Calculated properties

crystal & symmetry & system & functional & remark & net spin on all the Hf atoms [electrons] & net spin on all the Mg atoms [electrons] & net spin on all the O atoms [electrons] \\
\hline
orthorhombic HfO$_2$ & Pca2$_1$ & Mg–Mg defect pair ($\mathrm{Mg_{Hf}}$–$\mathrm{Mg_{Hf}}$), defect charge -1, electron spin 1/2, point symmetry ~C1 & DFT-HSE06 & this charge is never the stable one; the electron may be partly the host's own & 0.00 & 0.01 & 0.99 \\